First-principles data

Compound; Symmetry; Case; Method; Result
BaSr2Ag3O6; C2/m; -; DFT (PBEsol); "density of states within about 0.4 eV of the Fermi level 0.170 states/eV per atom; shear modulus (Hill average) 51.61 GPa; Young's modulus (Hill average) 132.4 GPa; Poisson's ratio (Hill average) 0.283; longitudinal speed of sound in a polycrystal 5.045 km/s; transverse speed of sound in a polycrystal 2.775 km/s"
Hf6Co4Si3Ge3; Amm2; -; r2SCAN meta-GGA; density of states within about 0.4 eV of the Fermi level 0.679 states/eV per atom
PtPd2Sn; P4/mmm; -; TM; density of states within about 0.4 eV of the Fermi level 0.374 states/eV per atom
Au3Ag4Cu2Sn3; P3m1; -; DFT (PBEsol); density of states within about 0.4 eV of the Fermi level 0.342 states/eV per atom
Hf3Ta2WN6; P3m1; -; SOGGA; density of states within about 0.4 eV of the Fermi level 0.322 states/eV per atom
NbS2; P63/mmc; under uniaxial strain of -2% in the [11-20] direction; r2SCAN+D3(BJ); "density of states within about 0.4 eV of the Fermi level 0.562 states/eV per atom; energy relative to the unstrained cell 3.862 meV/atom; uniaxial stress, positive in tension -3.472 GPa"
Zr2Ti2Ru3N7; R3m; -; optPBE-vdW; density of states within about 0.4 eV of the Fermi level 0.355 states/eV per atom
Hf4CoP; P4/mcc; -; DFT (PBEsol); density of states within about 0.4 eV of the Fermi level 0.884 states/eV per atom
Sc2CoNiZn2; Pmma; -; DFT (PBEsol); density of states within about 0.4 eV of the Fermi level 0.846 states/eV per atom
Au8Zn2Ga; C2/m; -; r2SCAN+SOC; density of states within about 0.4 eV of the Fermi level 0.275 states/eV per atom
Ti3N2O; C2/m; keeping the Ti3C2O lattice; r2SCAN meta-GGA; "density of states within about 0.4 eV of the Fermi level 0.455 states/eV per atom; shear modulus (Hill average) 136.2 GPa; Young's modulus (Hill average) 338.9 GPa; Poisson's ratio (Hill average) 0.244; longitudinal speed of sound in a polycrystal 8.810 km/s; transverse speed of sound in a polycrystal 5.127 km/s"
HfTi2PdNi3P4; Pm; (001) in-plane biaxial strain of +1%; optB88-vdW; density of states within about 0.4 eV of the Fermi level 0.391 states/eV per atom